Calculated properties

Calculations on a neutral Se vacancy (VSe) (site 4 of 7) in ZnCd₄Mg₂Se₇ (R3m, #160) (42-site supercell, all Δμ = 0 relative to the elemental phases) with GGA-PBEsol yield a formation energy of 2.82 eV.
Calculations on Sn₂HfBaO₇ (C2, #5) with GGA-PBEsol yield a mean electron effective mass of 0.38 m_e.
With GGA-PBEsol, we obtain for the GaPtNb₆ (100) surface (I4/mmm, #139) (11.9 Å thick) a surface energy of 2.21 J/m2.
Calculations on NiCoMn₂ (C2/m, #12) with MACE-MPA-0 (machine-learned potential) yield a volume of 11.6 Å³/atom.
With r²SCAN, we obtain for an Au atom occupying a Pb lattice site (AuPb) (site 4 of 7) in Pb₇S₃SeTe₃ (Cm, #8) (1 out of 21) a substitution energy of 2.30 eV.
Calculations on Bi₄Se₄ICl₃ (Pm, #6) with WC yield a hole mass (harmonic mean over directions) of 1.737 m_e.
Calculations on the LaHS₂ (110) surface (P2₁/m, #11) (10.1 Å thick) with HSE yield an electron affinity of 1.33 eV.
Calculations on the CoLa₂Ba (11-20) surface (R-3m, #166) (4.0 Å thick) with vdW-DF2 yield a work function of 2.69 eV.